First-principles data

- Hf3TiTe8 (R-3m), freestanding sheet, 3 monolayers: vdW-DF3-opt2 (remark: doubtful) near-Fermi-level density of states (DOS, window half-width ≈ 0.2 eV) 0.272 states/eV per atom
- Ag4Sn2Se5 (R-3m), (10-11) facet, 3.6 Å thick film: HISS near-Fermi-level density of states (DOS, window half-width ≈ 0.2 eV) 0.471 states/eV per atom